We ran PBEsol on Y₂SnN (space group No. 194) and found that its formation energy is -1.30 eV per atom. We ran SOGGA on TaMn₄Al₃ (space group No. 123) (remark: doubtful: it includes the strain energy of another functional's geometry) and found that its formation energy is -0.13 eV per atom. When Ti5AlSb2 (space group I4/mcm) is calculated with PET-OMAD-S (machine-learned potential), the formation energy is -0.55 eV per atom. When La₃AuAl₃Si₂ (space group No. 189) is calculated with r2SCAN, the formation energy is -0.67 eV per atom. When TiBi (space group No. 198) is calculated with vdW-DF-C09 (remark: doubtful: it includes the strain energy of another functional's geometry), the formation energy is -0.17 eV per atom. We ran mBEEF on HfZrIr₆B (space group No. 216) and found that its formation energy is -0.87 eV per atom. When W₃GeSi₅ (space group No. 42) is calculated with HSE06 (remark: doubtful: it includes the strain energy of another functional's geometry), the formation energy is -0.29 eV per atom. When CsRb3OBr2 (space group Immm) is calculated with TPSS (remark: doubtful: it includes the strain energy of another functional's geometry), the formation energy is -1.47 eV per atom. We ran PBEsol on Li8TeSe3O16 (space group P2) (remark: doubtful) and found that its formation energy is -1.46 eV per atom. We ran mBEEF on TaNbWSi₆ (space group No. 42) (remark: doubtful: it includes the strain energy of another functional's geometry) and found that its formation energy is -0.29 eV per atom. We ran MS0 on Ta₄Nb₂VC₇ (space group No. 160) (remark: doubtful: it includes the strain energy of another functional's geometry) and found that its formation energy is -0.46 eV per atom. When In₃BNP₃ (space group No. 8) is calculated with r2SCAN, the formation energy is -0.18 eV per atom. When La₂RuIr₃ (space group No. 194) is calculated with HSE06 (remark: doubtful: it includes the strain energy of another functional's geometry), the formation energy is -0.62 eV per atom. When CdClI (space group No. 11) is calculated with PET-OMAD-S+D3(BJ) (machine-learned potential), the formation energy is -1.01 eV per atom. When ZrMo₂SiC₄ (space group No. 156) is calculated with PBEsol, the formation energy is 0.12 eV per atom. When CsTlCu₂Cl₄ (space group No. 23) is calculated with r2SCAN, the formation energy is -1.15 eV per atom. When In₂SnSe₃ (space group No. 11) is calculated with optB88-vdW, the formation energy is -0.42 eV per atom. We ran PET-MAD-S 1.6 (machine-learned potential) on HfNbPt14 (space group Cmmm) and found that its formation energy is -0.52 eV per atom. We ran PBEsol on WFe₅Al₄ (space group No. 123) and found that its formation energy is -0.30 eV per atom. When La4Y2PSb5 (space group P-1) is calculated with r2SCAN, the formation energy is -1.52 eV per atom. We ran HSE06 on Sc₄TlIn₃Se₈ (space group No. 166) and found that its formation energy is -1.37 eV per atom. We ran PBEsol on Na₄In₃RhSe₈ (space group No. 166) and found that its formation energy is -0.76 eV per atom. When Ti₄VGe₃ (space group No. 140) is calculated with PET-OMAD-S (machine-learned potential), the formation energy is -0.71 eV per atom. When CsKTe₃ (space group No. 36) is calculated with HSE06, the formation energy is -0.82 eV per atom.